DFT results

Li3TlCl6 (R3)
functional: r²SCAN
m*_DOS (electrons): 1.2 mₑ
electron effective density of states (Nc) at 300 K: 3.5e+19 cm^-3
CB1–CB2 separation: 4.52 eV
valence-band hole effective mass: 3.5 mₑ
m_h* (DOS): 8.8 mₑ
effective DOS N_v (T = 300 K): 6.6e+20 cm^-3

Sr3Ir4Ga2 (C2/m)
functional: r²SCAN
DOS(E_F) (with SOC): 0.36 per eV per atom